{"formula": "ScInN2", "sg": "C2/m", "xc": "PET-OMat-S (machine-learned potential)", "min. optical phonon freq. at Γ (imag. as negative) [cm-1]": 106.3}